HSE06 (relaxed in HSE06) + transition-state theory with r2SCAN prefactors gives a-In-Ga-O (In:Ga = 2:1) containing an H_i defect (180-atom cell, configuration 7) (remark: a learned potential made the glass; the activation energy is too high, to judge by measurements) a log10 of the defect's diffusivity in cm²/s (charge +1, at 100 °C) of -20.0, a log10 of the defect's diffusivity in cm²/s (charge +1, at 200 °C) of -15.9, a log10 of the defect's diffusivity in cm²/s (charge +1, at 300 °C) of -13.4 and a log10 of the defect's diffusivity in cm²/s (charge +1, at 400 °C) of -11.6.
r2SCAN meta-GGA predicts that an Ru(0001)/a-TiN/Ru(0001) sandwich with a roughly 5 Å melt-quenched TiN layer between hcp Ru electrodes (lowest total energy among 3 small samples, stack order bottom → top, close-packed rows aligned parallel) (remark: this method missed its lab check; a learned potential made the glass; the film has reacted with the leads) has a rigid work of separation (at the weakest rigid cut) of 4.25 J/m², a relaxed work of separation (at the weakest rigid cut) of 3.19 J/m², a rigid work of separation (between the lower Ru and the TiN) of 4.25 J/m² and a rigid work of separation (between the TiN and the upper Ru) of 4.74 J/m².
transition-state theory on r2SCAN+rVV10 predicts that the reaction O-H* + MoO2Cl2 → O-MoO2Cl* + HCl at a full inhibitor layer of (dimethylamino)trimethylsilane (bound by SiMe3(NMe2) + H* → SiC3H9* + C2H7N; 2.5 per nm²), less one molecule per cell, on amorphous Si2N2O with 1.7 NH2, 3.4 OH and 3.4 NH per nm² (1.18 nm² cell, gas at 10 Pa) (remark: not checked against measurements; its edge-sharing tetrahedra may be unusually reactive; one patch of a glass that a learned potential made; the slab has a lower form; with estimated vibrations) has a Arrhenius activation energy of the reaction from the adsorbed state (400 °C) of 0.53 eV, a log10 of the prefactor of the reaction from the adsorbed state in s⁻¹ (400 °C) of 13.2, a log10 of the rate constant of the reaction from the adsorbed state in s⁻¹ (400 °C) of 9.3 and a log10 of the reaction probability per collision (400 °C) of -1.1.
rev-vdW-DF2 gives the reaction 3 IrF6(g) + 35/4 SiH4(g) → Ir3Si5(s) + 15/4 SiF4(g) + 16 H2(g) + 3 HF(g) (remark: this method missed its lab check, putting depositions too far uphill) an electronic reaction energy of -43.09 eV, a reaction free energy with each gas at 1 bar (200 °C) of -48.86 eV, a reaction free energy with each gas at 1 bar (300 °C) of -50.00 eV and a reaction free energy with each gas at 1 bar (400 °C) of -51.18 eV.
r2SCAN+rVV10 gives anatase-type TiO2 containing 1 interstitial Li and 1 Ti-site La for every 8 formula units (lowest-energy configuration found, zero stress) (remark: this method missed its lab check; the rutile cell is partly reconstructed; these methods wrongly put other TiO2 phases below rutile) an energy relative to the rutile phase of -28.1 meV per formula unit.
r2SCAN ΔSCF on r2SCAN+rVV10 geometries predicts that a Cl atom (in ClH2Si; bonded to Si) of reacted SiH2Cl2 (split into ClH2Si (on O) and Cl (on Mo)) on Mo(110), with half a layer of O in threefold hollows (2×1) (coverage 0.89 per nm²) (remark: its lab check passed, but had no case like this; other products may be lower) has a core-level Cl 2p3/2 binding energy (from the Fermi level, calibrated to one measured line) of 200.05 eV.
r2SCAN+rVV10 gives one Ar atom in phosphosilicate glass with one P to eight Si (modelled as Si32P4O74) (at one cell's bottleneck, in a ring of 7 Si, 2 P and 9 O atoms, centred 1.83 Å from the nearest atom of the undisturbed glass, closest contact Ar to O 2.58 Å) (remark: not checked against measurements; the glass is a bond-switching model) a barrier to permeation (highest point of the easiest path through the glass, relative to the free gas) of 1.32 eV, a barrier to diffusion (highest point of the easiest path through the glass, relative to the lowest site) of 1.57 eV and a zero-point correction to the barrier to permeation of 0.03 eV.
transition-state theory on rev-vdW-DF2//r2SCAN+rVV10 predicts that the etch step (*NH)(*O)2SiF + HF(g) + HF(g) → (*NH)(*O)SiF2 + *OH + HF(g) (HF breaking the Si-O back bond, with a second HF as the proton's relay; NH in place of one of the site's O neighbours) on OH-terminated SiO2(101) (α-cristobalite, single silanols, 4.9 OH nm⁻²) (simulation cell of 1.63 nm²) (remark: r2SCAN+rVV10 missed its lab check on barriers; a higher saddle may lie on the way) has a log10 of the rate constant of crossing the barrier in s⁻¹ (from the adsorbed state, 25 °C) of -11.3, a log10 of the rate constant of crossing the barrier in s⁻¹ (from the adsorbed state, 250 °C) of -1.6 and a log10 of the rate constant of crossing the barrier in s⁻¹ (from the adsorbed state, 600 °C) of 3.6.